wurtzite GaN with Li on 4.17% of the cation sites and Ta on 4.17% of the cation sites, stress-free, one quasi-random Ga44Li2Ta2N48 cell by DFT-HSE06 (remark: the same calculation in r2SCAN+rVV10 missed its lab check) => εxx^∞ (x ⊥ c) 5.17, ion-clamped dielectric constant parallel to c 5.35